Simulation summary

Compound, Symmetry, Theory, Intensity reflection coefficient at 450 nm [%], Intensity reflection coefficient at 550 nm [%], Intensity reflection coefficient at 633 nm [%], Intensity reflection coefficient at 650 nm [%]
tetragonal GaNiTa4, P4/mcc, r2SCAN, 51, 55, 57, 56
cubic ZnTi3, Pm-3m, r2SCAN, 49, 55, 59, 60